Simulation summary

Compound	Symmetry	Case	Theory	Remark	Result
Hf4RuZn3	#123	-	HSE	doubtful: it includes the strain energy of another functional's geometry	formation energy -0.37 eV/atom
K2LaO6I	#225	N at the O position, 4.17% N substitution	HSE	-	net spin moment of the cell 1 μB; largest spin moment on one atom 0.571 μB
LaAlTe2	#6	P at the Te position (next to 1 Al), 1-in-12 replacement	HSE	-	calculated widest gap near the Fermi level 0.413 eV; calculated gap between filled and empty levels 0.000 eV
V8Ru	I4/mmm	Cr substituting for V (next to 2 Ru and 6 V), 1 in 24	r2SCAN+rVV10	-	density of states within about 0.4 eV of the Fermi level 1.143 states/eV per atom
SrBi2O4	#12	Cd at the Bi position (site 1 of 2), 1-in-8 replacement	r2SCAN+rVV10	doubtful	lattice constant c 6.001 Å; mean distance from the doped site to its 4 nearest neighbours 2.196 Å
VPt4Pd2(001) surface	#12	d_slab = 12.2 Å	HSE	-	calculated band gap 0.00 eV
Co2FeAl	Fm-3m	W substituting for Co, 1 in 16	GGA-PBEsol	-	density of states within about 0.4 eV of the Fermi level 0.502 states/eV per atom; spin polarisation near the Fermi level -11.77 %; net spin moment of the cell 36.53 μB; largest spin moment on one atom 2.758 μB
MoV3S8	#1	-	rVV10	-	lattice constant a 3.215 Å; lattice constant b 5.578 Å; lattice constant c 12.10 Å
Ta3Mn	P4/mmm	Zr substituting for Ta (13-fold site), 1 in 24	HSE	-	density of states within about 0.4 eV of the Fermi level 0.545 states/eV per atom
Rb2As3	#69	neutral As vacancy defect (site 2 of 2), 30-site supercell, μ_As at the As-rich limit	r2SCAN+rVV10	doubtful: it includes the strain energy of another functional's geometry	formation energy 1.32 eV
ordered Sn0.5Ge0.5S0.25Se1.75	#1	In at the Ge position (next to 6 Se), 1-in-4 replacement	rVV10	doubtful: it relaxed to a cell whose proportions differ from the given one's by over 8%	substitution energy -0.45 eV
Ti3Ir2NiIn2Al	-	(010) film, about 13 Å thick (on the ordered crystal's own axes)	DFT-LDA	-	calculated band gap 0.00 eV